HSE06 run on hexagonal La2O3 [P-3m1], Sb on La's site, charge +1, spin 1/2, about C3v symmetry, nucleus: La with 7 O at 2.38 to 2.78 Å, 5.3 Å from the atom with the most spin, mean of 3 alike (remark: this charge is never the stable one; the isotropic part lacks core polarization) finished: isotropic hyperfine constant a_iso of ¹³⁹La = 6.49 MHz, anisotropic ¹³⁹La hyperfine coupling constant b (A∥ = a + 2b) = 0.20 MHz